Simulation summary

Task: estimate the r²SCAN result for an O atom (bonded to 1 Ga and 2 Zn; to 2 Ga and 2 Zn without the defect; 3.92 Å from the defect) at an O vacancy holding one H (charge -1; as H on metal; the missing O was bonded to 1 In, 2 Ga and 1 Zn; nearest metals Ga at 1.8 Å, Ga at 2.1 Å, In at 2.3 Å, Zn at 2.4 Å and In at 3.7 Å) in amorphous InGaZnO4 (remark: not checked against measurements; a learned potential made the glass; metals trap two of the electrons, and in HSE06 such forms are almost never as stable as charge +1; without the cell's charged background, about 0.2 eV higher per unit of positive charge; with the core hole its sign may differ).
Answer: O 1s XPS binding energy shift (initial-state approximation) referenced to the mean of all O sites in the defect-free film -0.33 eV and initial-state chemical shift of the O 1s XPS binding energy from the same atom's defect-free value -0.91 eV